## Hf2Ta2C3 [C2/m]
r2SCAN results
plasma frequency: 3.57 eV
rms Fermi velocity: 4.80 ×10⁵ m/s
resistivity times mean free path: 20.3 ×10⁻¹⁶ Ω m²
lowest plasma frequency: 2.76 eV
highest plasma frequency: 4.11 eV
resistivity times mean free path along best axis: 14.9 ×10⁻¹⁶ Ω m²